{"formula": "Cu₂InAlSe₃S", "sg": "P1", "xc": "PET-MAD-S 1.6 (machine-learned potential)", "VRH shear modulus G [GPa]": 25.30, "Hill-averaged Young's modulus [GPa]": 67.11, "highest Γ-point phonon frequency of the simulation cell [cm^-1]": 394.3, "Cu₂InAlS₄–Cu₂InAlSe₄ mixing energy (I4̄ endmembers as reference) [meV per atom]": 2.975, "Poisson's ratio (Hill)": 0.326, "v_L (polycrystal) [km/s]": 4.414}
{"formula": "Zn₂Hg₂Se₂STe", "sg": "Pm", "xc": "PET-OMat-S (machine-learned potential)", "VRH shear modulus G [GPa]": 17.57, "Hill-averaged Young's modulus [GPa]": 46.80, "highest Γ-point phonon frequency of the simulation cell [cm^-1]": 233.8, "Hg₄Se₂STe–Zn₄Se₂STe mixing energy (Pm endmembers as reference) [meV per atom]": 9.493, "Poisson's ratio (Hill)": 0.332, "v_L (polycrystal) [km/s]": 3.298}
{"formula": "SnGeSeTe", "sg": "R3m", "xc": "PET-OMat-S (machine-learned potential)", "VRH shear modulus G [GPa]": 16.52, "Hill-averaged Young's modulus [GPa]": 41.61, "single-crystal elastic constant C11 [GPa]": 65.00, "single-crystal elastic constant C12 [GPa]": 18.86, "single-crystal elastic constant C13 [GPa]": 20.16, "single-crystal elastic constant C33 [GPa]": 29.68}
{"formula": "KLi₂Bi", "sg": "Pmmn", "xc": "PET-OMAD-S+D3(BJ) (machine-learned potential)", "VRH shear modulus G [GPa]": 16.17, "Hill-averaged Young's modulus [GPa]": 38.34, "Poisson's ratio (Hill)": 0.185, "v_L (polycrystal) [km/s]": 3.138, "polycrystalline transverse sound velocity [km/s]": 1.950, "Debye characteristic temperature from elastic data [K]": 217.2}
{"formula": "Ta₄Ni₃", "sg": "P6/mmm", "xc": "EAM (force field)", "VRH shear modulus G [GPa]": 39.93, "Hill-averaged Young's modulus [GPa]": 109.8, "single-crystal elastic constant C11 [GPa]": 239.8, "single-crystal elastic constant C12 [GPa]": 120.9, "single-crystal elastic constant C13 [GPa]": 76.23, "single-crystal elastic constant C33 [GPa]": 292.2}
{"formula": "Mo4Ir3Rh", "sg": "I4/mmm", "xc": "PET-OMAD-S (machine-learned potential)", "VRH shear modulus G [GPa]": 160.7, "Hill-averaged Young's modulus [GPa]": 406.7, "highest Γ-point phonon frequency of the simulation cell [cm^-1]": 207.8, "MoIr–MoRh mixing energy (P4/mmm endmembers as reference) [meV per atom]": -3.612, "Poisson's ratio (Hill)": 0.265, "v_L (polycrystal) [km/s]": 5.741}
{"formula": "Rb2ZnCl4", "sg": "I4/mmm", "xc": "vdW-DF-cx", "VRH shear modulus G [GPa]": 12.12, "Hill-averaged Young's modulus [GPa]": 31.68, "single-crystal elastic constant C11 [GPa]": 53.58, "single-crystal elastic constant C12 [GPa]": 11.53, "single-crystal elastic constant C13 [GPa]": 15.78}
{"formula": "CdInGaSiO₆", "sg": "R3", "xc": "GGA-PBEsol", "VRH shear modulus G [GPa]": 69.54, "Hill-averaged Young's modulus [GPa]": 185.7, "single-crystal elastic constant C11 [GPa]": 332.5, "single-crystal elastic constant C12 [GPa]": 164.2, "single-crystal elastic constant C13 [GPa]": 109.8, "single-crystal elastic constant C33 [GPa]": 275.3}
{"formula": "CuSbS", "sg": "Pnma", "xc": "GGA-PBEsol", "VRH shear modulus G [GPa]": 23.50, "Hill-averaged Young's modulus [GPa]": 63.03, "Poisson's ratio (Hill)": 0.341, "v_L (polycrystal) [km/s]": 4.202, "polycrystalline transverse sound velocity [km/s]": 2.065, "Debye characteristic temperature from elastic data [K]": 247.0}
{"formula": "CsSnTe₃", "sg": "P1̄", "xc": "PET-OMat-S (machine-learned potential)", "VRH shear modulus G [GPa]": 3.44, "Hill-averaged Young's modulus [GPa]": 9.07, "highest Γ-point phonon frequency of the simulation cell [cm^-1]": 191.7, "Poisson's ratio (Hill)": 0.319, "v_L (polycrystal) [km/s]": 1.682, "polycrystalline transverse sound velocity [km/s]": 0.867}
{"formula": "BaLa₂Au", "sg": "P4mm", "xc": "PET-MAD-S 1.6 (machine-learned potential)", "VRH shear modulus G [GPa]": 13.26, "Hill-averaged Young's modulus [GPa]": 34.40, "single-crystal elastic constant C11 [GPa]": 54.68, "single-crystal elastic constant C12 [GPa]": 15.44, "single-crystal elastic constant C13 [GPa]": 20.19, "single-crystal elastic constant C33 [GPa]": 36.26}
{"formula": "CdHg₃ZnSTe₄", "sg": "Cm", "xc": "Stillinger-Weber (force field)", "VRH shear modulus G [GPa]": 17.70, "Hill-averaged Young's modulus [GPa]": 47.26, "highest Γ-point phonon frequency of the simulation cell [cm^-1]": 395.2, "Cd₄ZnSTe₄–Hg₄ZnSTe₄ mixing energy (Cm endmembers as reference) [meV per atom]": -7.603, "Poisson's ratio (Hill)": 0.335, "v_L (polycrystal) [km/s]": 3.155}
{"formula": "Rb₂Ra₂S₂O", "sg": "Cm", "xc": "GGA-PBEsol", "VRH shear modulus G [GPa]": 8.24, "Hill-averaged Young's modulus [GPa]": 21.08, "highest Γ-point phonon frequency of the simulation cell [cm^-1]": 294.6, "Rb₂Ra₂O₃–Rb₂Ra₂S₃ mixing energy (C2/m endmembers as reference) [meV per atom]": 23.26, "Poisson's ratio (Hill)": 0.279, "v_L (polycrystal) [km/s]": 2.452}
{"formula": "H2AsPZrO6", "sg": "P3", "xc": "SevenNet-0+D3(BJ) (machine-learned potential)", "VRH shear modulus G [GPa]": 25.15, "Hill-averaged Young's modulus [GPa]": 57.01, "highest Γ-point phonon frequency of the simulation cell [cm^-1]": 2498, "H₂P₂ZrO₆–H₂As₂ZrO₆ mixing energy (P3̄ endmembers as reference) [meV per atom]": 2.334, "Poisson's ratio (Hill)": 0.133}
{"formula": "Sc4Ga2CN", "sg": "P-3m1", "xc": "PET-MAD-S 1.6 (machine-learned potential)", "VRH shear modulus G [GPa]": 60.56, "Hill-averaged Young's modulus [GPa]": 149.0, "single-crystal elastic constant C11 [GPa]": 173.6, "single-crystal elastic constant C12 [GPa]": 60.20, "single-crystal elastic constant C13 [GPa]": 36.67, "single-crystal elastic constant C33 [GPa]": 213.6}
{"formula": "In₄GaAl₃Sb₈", "sg": "I4̄m2", "xc": "GGA-PBEsol", "VRH shear modulus G [GPa]": 24.58, "Hill-averaged Young's modulus [GPa]": 62.97, "single-crystal elastic constant C11 [GPa]": 85.40, "single-crystal elastic constant C12 [GPa]": 22.00, "single-crystal elastic constant C13 [GPa]": 36.57, "single-crystal elastic constant C33 [GPa]": 69.59}
{"formula": "ordered W₀.₄Mo₀.₆N", "sg": "P6̄m2", "xc": "PET-MAD-S 1.6 (machine-learned potential)", "VRH shear modulus G [GPa]": 109.1, "Hill-averaged Young's modulus [GPa]": 291.6, "single-crystal elastic constant C11 [GPa]": 468.5, "single-crystal elastic constant C12 [GPa]": 188.3, "single-crystal elastic constant C13 [GPa]": 201.7, "single-crystal elastic constant C33 [GPa]": 567.2}
{"formula": "Pd₂Cl₅F₃", "sg": "Cm", "xc": "PET-MAD-S 1.6 (machine-learned potential)", "VRH shear modulus G [GPa]": 15.77, "Hill-averaged Young's modulus [GPa]": 40.86, "highest Γ-point phonon frequency of the simulation cell [cm^-1]": 610.0, "PdF₄–PdCl₄ mixing energy (I41md endmembers as reference) [meV per atom]": 15.86, "Poisson's ratio (Hill)": 0.296, "v_L (polycrystal) [km/s]": 3.755}
{"formula": "AgGa₄AlTe₈", "sg": "P4̄2m", "xc": "GGA-PBEsol", "VRH shear modulus G [GPa]": 17.17, "Hill-averaged Young's modulus [GPa]": 43.98, "single-crystal elastic constant C11 [GPa]": 52.29, "single-crystal elastic constant C12 [GPa]": 32.15, "single-crystal elastic constant C13 [GPa]": 23.04}
{"formula": "BaLaZnNbO₆", "sg": "P1", "xc": "r2SCAN meta-GGA", "VRH shear modulus G [GPa]": 60.07, "Hill-averaged Young's modulus [GPa]": 158.5, "Poisson's ratio (Hill)": 0.319, "v_L (polycrystal) [km/s]": 5.835, "polycrystalline transverse sound velocity [km/s]": 3.006}
{"formula": "Cs₂K₃ClI₄", "sg": "Immm", "xc": "MACE-MPA-0 (machine-learned potential)", "VRH shear modulus G [GPa]": 4.98, "Hill-averaged Young's modulus [GPa]": 12.85, "highest Γ-point phonon frequency of the simulation cell [cm^-1]": 135.9, "Poisson's ratio (Hill)": 0.290, "v_L (polycrystal) [km/s]": 2.309, "polycrystalline transverse sound velocity [km/s]": 1.256}
{"formula": "BaRhSbO₆", "sg": "P312", "xc": "SevenNet-0+D3(BJ) (machine-learned potential)", "VRH shear modulus G [GPa]": 28.29, "Hill-averaged Young's modulus [GPa]": 76.36, "single-crystal elastic constant C11 [GPa]": 143.0, "single-crystal elastic constant C12 [GPa]": 86.59, "single-crystal elastic constant C13 [GPa]": 56.51, "single-crystal elastic constant C33 [GPa]": 100.9}
{"formula": "TaAl", "sg": "P6₃/mmc", "xc": "PET-OMAD-S (machine-learned potential)", "VRH shear modulus G [GPa]": 82.37, "Hill-averaged Young's modulus [GPa]": 210.3, "single-crystal elastic constant C11 [GPa]": 245.9, "single-crystal elastic constant C12 [GPa]": 134.5, "single-crystal elastic constant C13 [GPa]": 86.23, "single-crystal elastic constant C33 [GPa]": 304.0}
{"formula": "InAl₂PN₂", "sg": "P3m1", "xc": "GGA-PBEsol", "VRH shear modulus G [GPa]": 49.49, "Hill-averaged Young's modulus [GPa]": 130.9, "single-crystal elastic constant C11 [GPa]": 194.6, "single-crystal elastic constant C12 [GPa]": 84.63, "single-crystal elastic constant C13 [GPa]": 73.52, "single-crystal elastic constant C33 [GPa]": 259.4}
{"formula": "K₂CdThS₄", "sg": "P2/m", "xc": "PET-MAD-S 1.6+D3(BJ) (machine-learned potential)", "VRH shear modulus G [GPa]": 24.49, "Hill-averaged Young's modulus [GPa]": 62.30, "highest Γ-point phonon frequency of the simulation cell [cm^-1]": 315.9, "Poisson's ratio (Hill)": 0.272, "v_L (polycrystal) [km/s]": 4.215, "polycrystalline transverse sound velocity [km/s]": 2.360}
{"formula": "Al₂NP", "sg": "P3m1", "xc": "vdW-DF2", "VRH shear modulus G [GPa]": 63.86, "Hill-averaged Young's modulus [GPa]": 158.4, "single-crystal elastic constant C11 [GPa]": 183.9, "single-crystal elastic constant C12 [GPa]": 55.04, "single-crystal elastic constant C13 [GPa]": 53.09}
{"formula": "Sc2InAlN4", "sg": "R3m", "xc": "PET-OMat-S (machine-learned potential)", "VRH shear modulus G [GPa]": 115.6, "Hill-averaged Young's modulus [GPa]": 289.0, "single-crystal elastic constant C11 [GPa]": 364.7, "single-crystal elastic constant C12 [GPa]": 125.3, "single-crystal elastic constant C13 [GPa]": 87.69, "single-crystal elastic constant C33 [GPa]": 402.1}
{"formula": "PtRuCuAl₃", "sg": "Pmm2", "xc": "PET-OMAD-S (machine-learned potential)", "VRH shear modulus G [GPa]": 36.36, "Hill-averaged Young's modulus [GPa]": 100.4, "Poisson's ratio (Hill)": 0.381, "v_L (polycrystal) [km/s]": 4.966, "polycrystalline transverse sound velocity [km/s]": 2.181, "Debye characteristic temperature from elastic data [K]": 291.2}
{"formula": "Al₃NPAs", "sg": "Imm2", "xc": "GGA-PBEsol", "VRH shear modulus G [GPa]": 50.31, "Hill-averaged Young's modulus [GPa]": 129.6, "Poisson's ratio (Hill)": 0.288, "Vickers hardness predicted by an empirical model [GPa]": 7.596, "v_L (polycrystal) [km/s]": 7.197}
{"formula": "K₂TeO₄", "sg": "I4̄2m", "xc": "SevenNet-0+D3(BJ) (machine-learned potential)", "VRH shear modulus G [GPa]": 3.31, "Hill-averaged Young's modulus [GPa]": 9.39, "single-crystal elastic constant C11 [GPa]": 28.95, "single-crystal elastic constant C12 [GPa]": 17.83, "single-crystal elastic constant C13 [GPa]": 16.49, "single-crystal elastic constant C33 [GPa]": 19.32}
{"formula": "Nb₄Cr", "sg": "R3̄m", "xc": "MACE-MPA-0 (machine-learned potential)", "VRH shear modulus G [GPa]": 32.69, "Hill-averaged Young's modulus [GPa]": 93.11, "single-crystal elastic constant C11 [GPa]": 256.4, "single-crystal elastic constant C12 [GPa]": 175.6, "single-crystal elastic constant C13 [GPa]": 189.2, "single-crystal elastic constant C33 [GPa]": 220.9}
{"formula": "MgV₂I₆", "sg": "C2/m", "xc": "rVV10", "VRH shear modulus G [GPa]": 11.84, "Hill-averaged Young's modulus [GPa]": 30.19, "maximum local spin moment [Bohr magnetons]": 2.756, "Poisson's ratio (Hill)": 0.275}